Simulation summary

| crystal | symmetry | system | method | calculated band gap [eV] |
|---|---|---|---|---|
| Pd3Ta | - | film with its surfaces parallel to the (10-10) planes, about 14 Å thick ({10-10} on the underlying hexagonal axes) | HSE06 | 0.00 |
| Ca3GaIn2Mg3 | - | film with its surfaces parallel to the (10-10) planes, about 14 Å thick (on the ordered crystal's own axes), with Sr for the outermost Ca | HSE06 | 0.00 |
| tetragonal Co4Cr(001) slab | I4/m | 3.4 Å film | r²SCAN | 0.00 |
| monoclinic F4MgMn(001) slab | C2/c | 3.6 Å film | r2SCAN+rVV10 | 3.81 |